First-principles data

## GaAlO3 (R3m), +1% isotropic strain within the (0001) plane
PBE+D4 results
effective mass of electrons: 0.31 m_0

## BaAl2SnO6 (R32)
PBEsol results
remark: doubtful: the gap is so narrow that the bands may be inverted
effective mass of electrons: 0.18 m_0

## GeBi3SbTe7 (P3m1), at 2 GPa
PBE results
remark: doubtful: the gap is so narrow that the bands may be inverted
effective mass of electrons: 0.10 m_0

## TiSiC2 (P3m1)
PBEsol results
effective mass of electrons: 0.65 m_0

## ordered Ge1.5Si1.5N4 (C2), uniaxial strain ∥ [100]: +3.6%, transverse dimensions constant
PBE results
effective mass of electrons: 0.31 m_0

## NaHZnP2O7 (P-1), -3% uniaxial strain along [100]
PBE results
effective mass of electrons: 0.48 m_0

## BaPbF4 (R-3m)
PBEsol results
effective mass of electrons: 0.62 m_0

## Sn5Ge3O8 (Cm)
LDA results
remark: doubtful: the cell's symmetry or starting geometry may have kept it from a lower structure
effective mass of electrons: 0.38 m_0

## CrTaO4 (I41md)
PBEsol results
remark: doubtful
effective mass of electrons: 0.92 m_0

## SnCdSe2, ultrathin sheet
PBE results
effective mass of electrons: 0.34 m_0

## ordered Cd0.5Zn0.5S0.75Se0.25 (P3m1)
PBEsol results
effective mass of electrons: 0.12 m_0

## Ca3BN3 (P4/mmm), ε_[100] = +0.75%, uniaxial
PBEsol results
effective mass of electrons: 0.35 m_0

## ordered Cd2P3I0.5Cl0.5 (C2)
PBE results
effective mass of electrons: 0.32 m_0

## ordered Cd0.75Zn0.25Te0.5Se0.5 (Cmm2), +0.5% isotropic strain within the (010) plane
PBEsol results
effective mass of electrons: 0.04 m_0

## ordered In0.5Ga0.5Se, ultrathin sheet, under an in-plane biaxial strain of -0.75%
rev-vdW-DF2 results
effective mass of electrons: 0.16 m_0

## Sr2SnPbO6 (I4/m)
LDA results
effective mass of electrons: 0.24 m_0